At the GGA-PBEsol level, N4Sc3V (space group #65) shows a density of states within about 0.2 eV of the Fermi level of 0.404 states/eV per atom and a spin polarisation near the Fermi level of 27.86 %.
At the HSEsol level, Zr4CN (space group Cmmm) shows a calculated band gap of 0.00 eV.